Simulation summary

PbB2Te4 in I422 by RPA@r²SCAN (remark: doubtful: it includes the strain energy of another functional's geometry) → energy of formation 0.05 eV/atom